Au (gold) (R-3m, no. 166), (0001) face, 14.3 Å thick / GGA-PBEsol / density of states within about 0.2 eV of the Fermi energy: 0.312 states/eV per atom
Sc2S (P4/nmm), (101) surface, 10.1 Å film / DFT-LDA / density of states within about 0.2 eV of the Fermi energy: 1.052 states/eV per atom